* In₄ZnMgO₈ in F4̄3m, F at the O position (FO) (next to 3 In and 1 Zn), 12.5% F-doped: PBEsol calculated largest energy gap near the Fermi level 1.106 eV, calculated energy separation between the highest filled and lowest empty states 0.000 eV
* Sb₂Se₃, atomically thin sheet: PBEsol calculated largest energy gap near the Fermi level 0.730 eV, calculated energy separation between the highest filled and lowest empty states 0.730 eV